Simulation summary

ScZrRh2 [Fm-3m], Hf substituting for Zr, 1 in 8 by r2SCAN → lattice constant a 6.494 Å, mean distance from the doped site to its 8 nearest neighbours 2.795 Å, change in volume per atom -0.184 %